Crystal & Space group & Method & Result \\
\hline
CsRbCa2As2 & P4mm & vdW-DF3-opt1 & hole eff. mass (directional harmonic avg.) 0.888 m_e \\
Ru3TiNbV & P4mm & r²SCAN & calculated density 9.408 g cm⁻³; average nearest-neighbor distance 2.605 angstrom; lattice parameter a 3.001 angstrom; cell length c 9.701 angstrom; mean bond length between the Ti site and its 12 nearest neighbours 2.748 angstrom \\